DFT results

Within ωB97X-D3(BJ), gaseous NbCl5(OMe2) (name: pentachloro(dimethyl ether)niobium) is found to have a ZPE of 2.455 eV.

Within ωB97X-D3(BJ), gaseous Y(iPr-fmd)3 (name: tris(N,N'-diisopropylformamidinato)yttrium) is found to have a ZPE of 17.738 eV.

Within ωB97X-D3(BJ), gaseous GaCl2(iPr-amd) (name: dichloro(N,N'-diisopropylacetamidinato)gallium) is found to have a ZPE of 6.783 eV.

Within ωB97X-D3(BJ), gaseous SeCl(OSiMe3)⁺ (doublet, cation of: chloro(trimethylsiloxo)selenium) is found to have a ZPE of 3.197 eV.

gaseous Mg(OiPr)2⁻ (doublet, anion of: diisopropoxomagnesium) was studied in ωB97X-D3(BJ), where its ZPE equals 5.291 eV.

Within ωB97X-D3(BJ), gaseous Pd(NH2)(acac)⁻ (doublet, anion of: (acetylacetonato)(amido)palladium) is found to have a ZPE of 3.691 eV.

Within ωB97X-D3(BJ), gaseous TeMe(OSiMe3)⁺ (doublet, cation of: methyl(trimethylsiloxo)tellurium) is found to have a ZPE of 4.154 eV.

gaseous GaCl2(NiPr2)⁺ (doublet, cation of: dichloro(diisopropylamido)gallium) was studied in ωB97X-D3(BJ) (remark: the ion is at best metastable), where its ZPE equals 5.387 eV.

gaseous CrO2H(NMe2)⁻ (doublet, anion of: (dimethylamido)hydridodioxochromium) was studied in ωB97X-D3(BJ), where its ZPE equals 2.575 eV.

gaseous Se(NEtMe)2⁺ (doublet, cation of: bis(ethylmethylamido)selenium) was studied in ωB97X-D3(BJ) (remark: the ion is at best metastable), where its ZPE equals 6.085 eV.

Within ωB97X-D3(BJ), gaseous As(NH2)(OtBu)2 (name: aminobis(tert-butoxy)arsine) is found to have a ZPE of 7.622 eV.

Within ωB97X-D3(BJ), gaseous Te(NEt2)(OH)⁻ (doublet, anion of: (diethylamido)(hydroxo)tellurium) is found to have a ZPE of 4.079 eV.